First-principles data

* AlH<sub>3</sub>(ads) on RuAl(110) with Al/Ru termination: rev-vdW-DF2 zero-point energy change on adsorption 0.05 eV, net Bader charge on the adsorbate 0.56 e, work function change on adsorption (one adsorbate per 1.01 nm²) 0.11 eV, highest harmonic wavenumber of the adsorbate 1896 cm-1